Computed values

| compound | space group | case | experiment | method | result |
|---|---|---|---|---|---|
| CaLa3Ni14 | R3m, rhombohedral | - | - | r²SCAN | magnetization M 0.2 Bohr magnetons per atom |
| MnCrO4 (manganese chromate) | Cmcm, orthorhombic | - | Mn0.5Cr0.5O2 (alloy, orthorhombically distorted rutile, CaCl2 type, Pnnm): saturation moment per atom 0.107 μB | r²SCAN + spin-orbit coupling | μ₀M_spin 0.77 T |
| CrF9Tl3Zn2 | C2/m, monoclinic | - | - | r²SCAN+U shifted to the HSE06 gap | refractive index along the c axis at 589 nm 1.83; RI at 589 nm (along b) 1.83; refractive index n at 589 nm for polarisation normal to (100) 1.85 |
| AgNpO6Ti | P-31c, trigonal | - | - | r²SCAN | average QTAIM atomic volume of Ag 17.6 Å³; average QTAIM atomic volume of Np 13.6 Å³; average QTAIM atomic volume of Ti 7.0 Å³; average QTAIM atomic volume of O 13.7 Å³ |
| IrCu5Al6 | Immm | - | - | r²SCAN | imaginary part of the interband dielectric function at 3 eV 14; imaginary part of the interband dielectric function at 5 eV 7.0 |
| Ba2AuGa2 | C2/c | - | - | r²SCAN | shear modulus μ 17.9 GPa; Young modulus 46.7 GPa; ν 0.31; density 7.00 g/cm^3; bulk modulus 39.7 GPa; universal anisotropy index A^U 0.61 |
| B2Ru2Y | I4/mmm, tetragonal | - | - | r²SCAN | ⟨ε2^inter⟩ (800–2500 nm) 9.9 |
| In3O2Sr7 | Cmmm, orthorhombic | - | - | r²SCAN | bulk modulus K 40 GPa |
| CsYTe4 | P4/nbm | - | - | r²SCAN+rVV10 | ab-plane hole mass 0.26 m0 |
| Sr3P2O2S6 | P-3m1 | - | - | r²SCAN | shear modulus μ 13.3 GPa; Young modulus 35.8 GPa; ν 0.35; density 3.10 g/cm^3; bulk modulus 37.7 GPa; universal anisotropy index A^U 2.1 |
| BiPaS4 | C2/m, monoclinic | - | - | r²SCAN+rVV10 shifted to the HSE06 gap | calculated absorption onset relative to the band gap 0.55 eV; E_onset (direct absorption, α = 10/μm) 3.16 eV; absorption coefficient at 589 nm from direct transitions 0.00 per μm; ideal solar cell efficiency for a 0.5 μm thick absorber with direct absorption only 5.2 % |
| CeP6Sr3Th2 | C2/m, monoclinic | - | - | r²SCAN+rVV10 | average QTAIM atomic volume of Sr 19.4 Å³; average QTAIM atomic volume of Ce 20.1 Å³; average QTAIM atomic volume of Th 22.4 Å³; average QTAIM atomic volume of P 33.7 Å³ |
| Ba3IrNaO6 | R-3c, rhombohedral | Mössbauer hyperfine parameters of 193Ir | - | r²SCAN | iridium isomer shift referenced to metallic iridium -0.04 mm/s |
| Ca3MnO6Zn | R-3c, rhombohedral | - | - | r²SCAN+U | Pugh's ductility index (B/G) 1.80; P-wave velocity VP 7.33 km/s; vt 4.14 km/s; average speed of sound 4.60 km/s; Debye temp. 606 K; κph,min 1.7 W/m-K |
| RbTmP4O12 | P21/c | - | - | r²SCAN | ΔE(VB1–VB2) 0.00 eV |
| Ga2ScZr2 | P4/mbm, tetragonal | - | - | r²SCAN | average QTAIM atomic volume of Sc 13.1 Å³; average QTAIM atomic volume of Zr 18.9 Å³; average QTAIM atomic volume of Ga 24.6 Å³ |
| Pd2AuBi2 | P4/mbm | - | - | r²SCAN | density of electronic states at εF 0.33 per eV per atom |
| Cu3In2O16P4 | P2_1/c, monoclinic | - | - | r²SCAN | pressure derivative of the band gap -11.8 meV/GPa; calculated ∂Eg/∂(ln V) 1.09 eV; calculated change in the smallest direct energy gap per unit volumetric strain 1.29 eV; normalized volume derivative of the magnetic moment, (V/M)(dM/dV) -0.03; bulk modulus 92.1 GPa |
| As4GeRh10 | R-3m, rhombohedral | - | - | r²SCAN | unscreened plasma energy of the conduction electrons 6.16 eV; unscreened plasma energy (minimum over polarisation directions) 5.93 eV; ħω of the lowest plasmon 21.82 eV; solar absorptance of an opaque sample 40 %; T_lum (film thickness 10 nm) 28 %; width of the hyperbolic frequency range 0.00 eV |
| Co4IrTi | F-43m, cubic | - | - | r²SCAN | reflectivity for light of wavelength 450 nm 58 %; reflectivity for light of wavelength 550 nm 57 %; reflectivity for light of wavelength 633 nm 59 %; reflectivity for light of wavelength 650 nm 59 % |
| Ca5MgN | Immm, orthorhombic | - | - | r²SCAN+rVV10 | average QTAIM charge of Ca 1.07 e; average QTAIM charge of Mg -3.23 e; average QTAIM charge of N -2.14 e |
| Ni3PtSc2Si4 | P-4m2, tetragonal | - | - | r²SCAN | average QTAIM charge of Sc 1.63 e; average QTAIM charge of Ni -0.93 e; average QTAIM charge of Pt -1.88 e; average QTAIM charge of Si 0.35 e |
| CuPdPtSn | I-4m2, tetragonal | - | - | r²SCAN | real part of the relative permittivity at 633 nm -2.7; dielectric loss factor ε″ at 633 nm wavelength 12 |
| C8H12N8O5 | P-1, triclinic | - | - | r²SCAN+rVV10 shifted to the HSE06 gap | E_onset (direct absorption, α = 1/μm) 4.27 eV; calculated absorption onset relative to the band gap 0.02 eV; E_onset (direct absorption, α = 10/μm) 4.31 eV; absorption coefficient at 589 nm from direct transitions 0.00 per μm; ideal solar cell efficiency for a 0.5 μm thick absorber with direct absorption only 0.0 % |